Calculated properties

HSE06 run on Y₂O₄ (C2/m) finished: calculated E_gap = 5.75 eV
HSE06+D3 run on InSb3S6 (Cmc21) finished: calculated E_gap = 1.99 eV
HSE06 run on Sm2Be2GeO7 (P-421m) (remark: 4f levels left out) finished: calculated E_gap = 6.35 eV
HSE06 run on takedaite (Ca₃B₂O₆) finished: calculated E_gap = 6.75 eV
G0W0 with spin-orbit coupling run on TlScSe2 (R-3m) finished: calculated E_gap = 1.28 eV
HSE06 run on SrSbBr (P2₁/m) (remark: without spin-orbit coupling) finished: calculated E_gap = 0.00 eV
HSE06 run on Mg2Si2As3P (C2) finished: calculated E_gap = 1.80 eV
HSE06 run on Y₄C₇ (P2₁/c) finished: calculated E_gap = 1.19 eV
HSEsol run on RhBiTe (P2₁3) finished: calculated E_gap = 0.41 eV
r2SCAN run on Ba2Ca(BO3)2 (R-3m) finished: calculated E_gap = 5.03 eV
HSE06 run on ordered AlAs₀.₂₅P₀.₇₅ (P4̄3m) finished: calculated E_gap = 1.96 eV
evGW0 run on monoclinic WO₃ (P2₁/c) finished: calculated E_gap = 3.30 eV [lab value: band gap 2.8 eV (n-type)]